At the r2SCAN meta-GGA level, Sr2Ag3Zn4Sn in P-4m2 shows a D(E_F) of 0.51 per eV per atom.
According to r2SCAN meta-GGA, CuRu2Sc4 in R-3m, #166 has a D(E_F) of 0.68 per eV per atom.
At the r2SCAN meta-GGA level, MgPd2Au3 in P-1 shows a D(E_F) of 0.31 per eV per atom.
According to r2SCAN meta-GGA, As2CoNi in P-3m1, #164 has a D(E_F) of 0.57 per eV per atom.
According to r2SCAN meta-GGA, YPdZn in C2/m has a D(E_F) of 0.59 per eV per atom.
According to r2SCAN meta-GGA, AgMgSi2Sr in I-4m2, #119 has a D(E_F) of 0.21 per eV per atom.
At the r2SCAN+rVV10 level, Sb3Tm5 in P63/mcm, #193 shows a D(E_F) of 0.67 per eV per atom.
At the r2SCAN meta-GGA level, InS8Ti4 in R-3m, #166 shows a D(E_F) of 0.32 per eV per atom.
According to r2SCAN meta-GGA, CoLa2Pt in Amm2, #38 has a D(E_F) of 0.58 per eV per atom.
At the r2SCAN meta-GGA level, Ba3Ge4In4 in Immm, #71 shows a D(E_F) of 0.28 per eV per atom.
According to r2SCAN meta-GGA, BaIn3Rh2 in Cmcm, #63 has a D(E_F) of 0.45 per eV per atom.
According to r2SCAN meta-GGA, Y3Mg3CuAuZn in P-6 has a D(E_F) of 0.82 per eV per atom.